Calculated properties

With DFT-r2SCAN, we obtain for Ca11Al14O32 (space group C2) a refractive indices for light polarised (at θ = 79° from z and φ = 180° from x) of 1.594 and a refractive indices for light polarised (at θ = 11° from z and φ = 0° from x) of 1.604.

Calculations on SrAlON (space group Pca21) with DFT-r2SCAN yield a refractive indices for light polarised (along a) of 1.950, a refractive indices for light polarised (along b) of 1.997 and a refractive indices for light polarised (along c) of 1.954.

Calculations on 33R-silicon carbide with DFT-r2SCAN yield a refractive indices for light polarised (across c) of 2.562. Experiment gives SiC (phase not stated) a refractive index of 2.68 (at 496 nm, in the basal plane).

Calculations on Al2AsP (space group I-42d) with DFT-r2SCAN yield a refractive indices for light polarised (across c) of 2.796 and a refractive indices for light polarised (along c) of 2.795.

With DFT-r2SCAN, we obtain for Ga2AlN3 (space group Imm2) a refractive indices for light polarised (along a) of 2.242, a refractive indices for light polarised (along b) of 2.241 and a refractive indices for light polarised (along c) of 2.238.

With DFT-r2SCAN, we obtain for Pr3Si2O7Cl3 (space group P21) a refractive indices for light polarised (at θ = 4° from z and φ = 0° from x) of 1.898 and a refractive indices for light polarised (at θ = 86° from z and φ = 180° from x) of 1.918.

With DFT-r2SCAN, we obtain for Be2TeS (space group I-42d) a refractive indices for light polarised (across c) of 2.484 and a refractive indices for light polarised (along c) of 2.491.

Calculations on ordered BeTe0.5Se0.5 (space group I-42d) with DFT-r2SCAN yield a refractive indices for light polarised (across c) of 2.514 and a refractive indices for light polarised (along c) of 2.518.

Calculations on ordered CuAlSe1.5S0.5 (space group C2) with DFT-r2SCAN yield a refractive indices for light polarised (at θ = 83° from z and φ = 180° from x) of 2.574 and a refractive indices for light polarised (at θ = 7° from z and φ = 0° from x) of 2.610.